First-principles data

r²SCAN predicts that the (100) surface of BaY4Si5O17 in P21/m (ending in 2 O over Y2O7) has a filled surface-state level above E_v of 0.67 eV, an energy of the lowest unoccupied surface state below the CBM of 0.40 eV and a scalar surface stress ½ Tr f (positive if tensile) of 1.5 N/m. DD-RSH-CAM predicts that Li incorporated on the Mg sublattice in magnesium scandium selenide spinel (remark: further charges may be stable) has a trap level E_t − E_v (-1/+1) of 0.31 eV and a trap depth E_c − E_t (-1/+1) of 2.17 eV. r²SCAN+U gives the (1-11) surface of SrCo(CO3)2 in P-1 (terminated by O over O and SrCoC2O2) a m_loc of the uppermost Co sites of 2.59 μ_B. r²SCAN with HSE06 band edges predicts that N on O's site in HfGeO4 in I41/a (in the growth that favours it most) (remark: further charges may be stable) has a defect formation enthalpy with the Fermi energy at midgap of 2.23 eV. r²SCAN gives the (101) surface of LaRhGe3 in I4mm (ending in La over Ge and, on the other side, ending in Ge over Ge and Rh) an avg. surface energy γ_s of 1.21 J/m² and an average tensile surface stress (τ_11 + τ_22)/2 of 1.5 N/m. r²SCAN gives M-type gadolinium tantalate in C2/c a ΔE_hull of 0.0 meV per atom, an E_coh of 7.40 eV atom⁻¹, a ρ of 8.81 g/cm³ and a formation energy per atom including spin-orbit coupling of -3.504 eV atom⁻¹. HSE predicts that a vacancy of W next to a vacancy of W in 2H-WSe2 in P63/mmc (remark: the host may rearrange around v_W–v_W(-1)) has a binding energy of the complex (Fermi level in the middle of the gap, positive = bound) of 2.20 eV. r²SCAN gives the (100) surface of intermetallic MnCo4Ga5 in P4/mmm (terminated by MnCo4 over 5 Ga and, on the other side, terminated by 5 Ga over MnCo4) an avg. surface energy γ_s of 2.04 J/m² and an average tensile surface stress (τ_11 + τ_22)/2 of 1.9 N/m. r²SCAN with HSE06 band edges predicts that a Se monovacancy in Ag2AlBSe4 in I-4 has an emission FWHM at room temperature for hole capture in charge state -1 of 0.34 eV. HSE gives the (001) surface of LaAg(SeO4)2 in P-1 (terminated by O over O and O, from the bulk band edges) an EA of 3.99 eV. HSE gives the (110) surface of Cs4TlSbCl12 in I41/amd (ending in half a plane of Cl over 2 Cl, 2 Cs, TlSbCl4, 2 Cs, 2 Cl and 4 Cl, from the bulk band edges) an ionisation energy of 7.53 eV. r²SCAN+rVV10 predicts that the (111) surface of uranyl hydroxide in Cmce (terminated by H over O) has a surface energy per unit area of 0.55 J/m². r²SCAN+rVV10 gives the (210) surface of barium strontium bismuth oxide Ba2Sr2Bi2O in I4/mmm (terminated by Ba2Sr2Bi2O over Ba2Sr2Bi2O, from the bulk band edges) an ionisation energy of 3.24 eV. r²SCAN gives a dilute Cr solute in NiPt3Si4 in P21/m (remark: it replaces Pt) a solution energy referenced to the solute chemical potential at saturation of -0.04 eV, a ΔV on adding the solute of -3.9 Å³ per solute atom and a magnetic moment of the solute atom of 1.7 μ_B. r²SCAN predicts that the (011) surface of tantalum cobalt boride TaCo2B in P21/c (terminated by Co over B) has a scalar surface stress ½ Tr f (positive if tensile) of 2.6 N/m. r²SCAN gives the (001) surface of palladium germanide Pd5Ge in C2/m (terminated by Pd over Pd and Pd) an E_vac − E_F of 4.74 eV. RPA+ on HSE06's orbitals predicts that Cu interstitial migration in zinc telluride (charge state +1) (remark: this method missed its lab check) has a 3D migration barrier of 0.22 eV. r²SCAN with HSE06 band edges gives an interstitial H atom in strontium calcium molybdenum oxide Sr2CaMoO6 in P21/c (remark: further charges may be stable) a trap level E_t − E_v (0/+1) of 3.09 eV and a donor ionization energy (0/+1) of 0.70 eV. HSE predicts that W on Ta's site in Ag3TaS4 in P-43m has a trap level E_t − E_v (0/+1) of 1.15 eV, a donor ionization energy (0/+1) of 1.63 eV, an acceptor ionization energy (-1/0) of 2.45 eV and a trap depth E_c − E_t (-1/0) of 0.33 eV. r²SCAN predicts that the (110) surface of fluorite-type barium fluoride (terminated by BaF2 over BaF2, from the bulk band edges) has an ionisation energy of 7.09 eV. r²SCAN gives a dilute Mn solute in SrRuO3 in I4/mcm (remark: it replaces Ru) a solution energy referenced to the solute chemical potential at saturation of 0.14 eV, a ΔV on adding the solute of -1.6 Å³ per solute atom and a magnetic moment of the solute atom of 3.1 μ_B. r²SCAN+rVV10 gives Ba2Ni3 in P-3m1 a monolayer thickness t (top to bottom atomic plane) of 4.82 Å, a layer strain upon isolation from the bulk of 0.3 %, a layer-to-layer distance in the crystal of 9.15 Å and a shortest interatomic distance between layers of 4.87 Å. HSE gives the (01-15) surface of silver aluminum selenide in R-3m (terminated by a half-occupied layer of Ag over Se, from the bulk band edges) an EA of 4.41 eV. r²SCAN+rVV10 predicts that a configurationally random alloy of Pt0.762Mo0.238S2 in P-3m1 has a heat of mixing of 31.5 meV per atom, an Ω (regular solution model) of 0.521 eV per shared site, a net spin magnetic moment per atom of 0.06 Bohr magnetons per atom, a ρ of 6.84 g/cm³ and a unit-cell volume increase over the Vegard value of 2.8 %.